When dicobalt hexacarbonyl tert-butylacetylene adsorbed on fluorinated bixbyite Y2O3(111), with 3.1 bridging F per nm² (coverage 0.52 × 10¹⁴ cm⁻², molecular state) is calculated with r²SCAN+rVV10 (remark: a bond of the surface opens), the largest Co-Co bond length change, adsorbed minus free molecule is 0.017 Å.